r2SCAN+U run on BaFeO8S2 in P-1, 300 K finished: median MFP of heat-carrying phonons = 7.9 nm, median speed of heat-carrying phonons = 2.4 km s⁻¹, median relaxation time τ of the heat carriers = 3.0 ps
r2SCAN run on PtSbSi in P2_1/c, 600 K finished: median MFP of heat-carrying phonons = 65 nm, median speed of heat-carrying phonons = 2.4 km s⁻¹, median relaxation time τ of the heat carriers = 26 ps
r2SCAN run on O4TeZn in P2/c, 600 K finished: median MFP of heat-carrying phonons = 11 nm, median speed of heat-carrying phonons = 3.0 km s⁻¹, median relaxation time τ of the heat carriers = 3.5 ps
r2SCAN+rVV10 run on BaBiLi in P6_3/mmc, 600 K finished: median MFP of heat-carrying phonons = 14 nm, median speed of heat-carrying phonons = 1.5 km s⁻¹, median relaxation time τ of the heat carriers = 8.2 ps
r2SCAN run on Cu2InBSe4 in I-4, at 300 K finished: median MFP of heat-carrying phonons = 71 nm, median speed of heat-carrying phonons = 2.2 km s⁻¹, median relaxation time τ of the heat carriers = 33 ps
r2SCAN run on Al2S6Zn3 in R3, 600 K finished: median MFP of heat-carrying phonons = 100 nm, median speed of heat-carrying phonons = 2.8 km s⁻¹, median relaxation time τ of the heat carriers = 29 ps
r2SCAN+rVV10 run on Cd2K2OSe2 in C2/m, 300 K finished: median MFP of heat-carrying phonons = 21 nm, median speed of heat-carrying phonons = 1.6 km s⁻¹, median relaxation time τ of the heat carriers = 9.9 ps
r2SCAN+rVV10 run on PSbSnZn in Cc, 300 K finished: median MFP of heat-carrying phonons = 180 nm, median speed of heat-carrying phonons = 2.1 km s⁻¹, median relaxation time τ of the heat carriers = 82 ps